clean Ru(0001), band of the up-and-down vibration of H bonded to three Ru (one mode per cell) at the reacting site after the step Pt(MeCp)Me3 → C9H15Pt* + H* (Pt(MeCp)Me3 dissociates at a C-H bond of the ring's methyl), A<sub>cell</sub> = 1.0 nm²
functional: r2SCAN+rVV10
remark: not checked against measurements; the product may have lower forms
IR band intensity per simulation cell (electric field along the surface normal): 0.2 km/mol